trigonal SrGeMoO$_6$ (11$\bar{2}$0) surface (#149), 10.3 Å thick by DFT (PBE) → ionization energy 7.08 eV